Compound & Case & Functional & Remark & Result \\
\hline
monoclinic hafnia & Mg$_\text{Hf}$-Nb$_\text{Hf}$ pair & HSE06 & the host may rearrange around Mg_Hf–Nb_Hf(+1) & complex binding energy ((Mg$_\text{Hf}$-Nb$_\text{Hf}$)$^{+}$ formed from Mg$_\text{Hf}^{0}$ + Nb$_\text{Hf}^{+}$, energy released on pairing) 0.24 eV \\
α-aluminum oxide & Si$_\text{Al}$-V$_\text{Al}$ pair & PBE0 & Si_Al–v_Al(+3) can rearrange into a lower defect; the host may rearrange around Si_Al–v_Al(+3); Si_Al–v_Al can rearrange into a lower defect; v_Al(+2) can rearrange into a lower defect; the host may rearrange around v_Al(+2); v_Al can rearrange into a lower defect & complex binding energy ((Si$_\text{Al}$-V$_\text{Al}$)$^{3+}$ formed from Si$_\text{Al}^{+}$ + V$_\text{Al}^{2+}$, energy released on pairing) -0.42 eV \\